Simulation summary

Calculations on La6Pd13Zn4 (Im-3m) with r2SCAN yield a shear modulus of elasticity of 37 GPa and a Young's modulus of elasticity of 98 GPa.
With r2SCAN, we obtain for the (10-14) surface of MgAl10O16 (R3m) (remark: may be polar) a surface energy γ of 1.88 J m⁻².
Calculations on SrP₃ (No. 12) with HSE06 yield a calculated minimum vertical gap between the valence and conduction bands of 0.96 eV, a calculated band gap including spin-orbit coupling of 0.96 eV, a mass per unit volume of 3.37 g/cm3 and a formation energy ΔE_cp relative to the most competing phases of -32 meV atom⁻¹.
With r2SCAN, we obtain for Mg₂FeNb₂O₈ (No. 15) a shear modulus of elasticity of 63 GPa and a Young's modulus of elasticity of 167 GPa.